Computed values

formula	space group	functional	result
Ag₅Br₄F	R3m, no. 160	r²SCAN+rVV10	average Bader volume of Ag 23.6 Å³; average Bader volume of Br 33.0 Å³; average Bader volume of F 15.1 Å³
Cs4Ag6S5	P31m	r²SCAN+rVV10	average Bader volume of Cs 39.2 Å³; average Bader volume of Ag 28.0 Å³; average Bader volume of S 32.3 Å³
pyrite-type nickel diphosphide	-	r2SCAN	average Bader volume of Ni 10.4 Å³; average Bader volume of P 14.9 Å³
Hf2VCo3	R-3m	r2SCAN	average Bader volume of Hf 13.6 Å³; average Bader volume of V 11.1 Å³; average Bader volume of Co 14.8 Å³
CsTi₃O(PO₄)(P₂O₇)₂	Cm, no. 8	r2SCAN	average Bader volume of Cs 38.0 Å³; average Bader volume of Ti 6.8 Å³; average Bader volume of P 2.8 Å³; average Bader volume of O 16.1 Å³
Sr₃GaSb₃	Cmce, no. 64	r²SCAN+rVV10	average Bader volume of Sr 21.6 Å³; average Bader volume of Ga 18.7 Å³; average Bader volume of Sb 51.0 Å³
CaHg2TeO6	R-3	r2SCAN	average Bader volume of Ca 11.3 Å³; average Bader volume of Hg 18.8 Å³; average Bader volume of Te 8.4 Å³; average Bader volume of O 12.8 Å³
Au₇Sn₂Ge₂	C2/m, no. 12	r2SCAN	average Bader volume of Au 21.6 Å³; average Bader volume of Sn 20.8 Å³; average Bader volume of Ge 16.7 Å³